Computed values

formula & space group & method & remark & net magnetization [μB/atom] \\
\hline
orthorhombic CsInSb$_3$As & Pnma, No. 62 & r²SCAN & - & 0.00 \\
Ca2Ti2SnO8 & C2/m & r2SCAN+rVV10 & - & 0.00 \\
tetragonal YNi$_2$InO$_7$ & P4$_1$22, No. 91 & r2SCAN+U & - & 0.00 \\
tetragonal Sc$_3$ZrON$_3$ & P4mm, No. 99 & r²SCAN & - & 0.00 \\
tetragonal Be$_2$Si$_5$N$_8$ & P$\bar{4}$2m, No. 111 & r²SCAN & - & 0.00 \\
triclinic Ti$_6$TaV$_3$O$_{22}$ & P1, No. 1 & r2SCAN+U & - & 0.00 \\
tetragonal Cr$_3$O$_4$ & I4$_1$/amd, No. 141 & r2SCAN+U & the magnetic order is undecided & 0.00 \\
Y4AuAl12 & Im-3m & r²SCAN & - & 0.00 \\
hexagonal WO$_3$ & P6$_3$/m, No. 176 & HSE06 & - & 0.00 \\
Ta4CoSi & P4/mbm & r²SCAN & - & 0.00 \\
Cs2Ag & P21/m & r²SCAN & - & 0.00 \\
tetragonal Ca$_2$BiMnSe$_4$ & P4/mmm, No. 123 & r2SCAN+rVV10 & the magnetic order is undecided & 0.00 \\
TlGaTe2 & I4/mcm & r²SCAN & - & 0.00 \\
tetragonal BaCu$_2$O$_4$ & I4$_1$/a, No. 88 & r²SCAN & - & 0.00 \\
orthorhombic LiMn$_9$Ge$_8$Te$_{18}$ & Cmmm, No. 65 & r²SCAN & - & 0.13 \\
orthorhombic MoOs$_3$ & Pmm2, No. 25 & r²SCAN & - & 0.00 \\
trigonal KMnHTe & P3m1, No. 156 & r2SCAN+rVV10 & - & 0.00 \\
orthorhombic Zn$_2$AsN$_3$ & Imm2, No. 44 & r²SCAN & - & 0.00 \\
tetragonal Li$_{13}$Cr$_3$Mn$_2$Si$_{10}$HF$_{10}$ & P4mm, No. 99 & r²SCAN & - & 0.00 \\
CaGeO$_3$ wollastonite & - & r2SCANh & - & 0.00 \\
rhombohedral LiSbO$_3$ & R3c, No. 161 & r²SCAN & - & 0.00 \\
trigonal K$_3$Fe$_2$Sc(SeO$_3$)$_6$ & P$\bar{3}$1m, No. 162 & r²SCAN & - & 0.00 \\
hexagonal K$_2$MnF$_6$ & - & r2SCAN+U & the magnetic order is undecided & 0.33 \\
demicheleite-(I) (BiSI) & Pnma & r²SCAN & - & 0.00 \\
Sn3As4 & P-43m & HSE06 & - & 0.00 \\
trigonal BaSe$_2$ & P3$_1$21, No. 152 & r2SCAN+rVV10 & - & 0.00 \\
tetragonal Ti$_4$Re$_3$ & I4/mmm, No. 139 & GGA-PBEsol & - & 0.00 \\
tetragonal Ag$_2$MgGeTe$_4$ & I$\bar{4}$2m, No. 121 & HSE06 & - & 0.00 \\
ScHfN2 & P4/mmm & r²SCAN & - & 0.00 \\
rhombohedral PbBi$_2$Te$_2$Se$_2$ & R$\bar{3}$m, No. 166 & r2SCAN+rVV10 & - & 0.00 \\
Ba3TiTe5 & Imm2 & r2SCAN+rVV10 & - & 0.06 \\
hexagonal Li$_4$O(O$_2$) & P$\bar{6}$m2, No. 187 & r²SCAN & - & 0.00 \\